At the DFT (r2SCAN) level, diffusion of the pair of substitutional Sb and a vacancy on Si sites along the coincidence interface of C54 TiSi2(001) with Si-terminated 3C-SiC(111) (matched at 3:7 surface cells, rotated by 10.7°, SiC strained by 1.6% and 1%, with a the shortest axis and c the longest) (remark: this method missed its lab check; an idealized interface) shows a segregation energy from the same defect in bulk TiSi2 (negative if bound) of -2.08 eV.

At the DFT (r2SCAN) level, interstitial diffusion of F along the (131) twin boundary of the C54 phase of TiSi2 (with a the shortest axis and c the longest) (remark: not checked against measurements; some host atoms leave their sites in the lowest form) shows a segregation energy from the same defect in bulk TiSi2 (negative if bound) of -1.01 eV.

According to DFT-PBEsol, diffusion of the interstitial H along the coincidence interface of C54 TiSi2(001) with Ta-terminated WC-type TaN(0001) (matched at 7:19 surface cells, rotated by 4.2°, TaN strained by -1.2% and -1.8%, with a the shortest axis and c the longest) (remark: the same calculation in r2SCAN missed its lab check; an idealized interface; not relaxed in its magnetic state) has a segregation energy from the same defect in bulk TiSi2 (negative if bound) of -0.66 eV.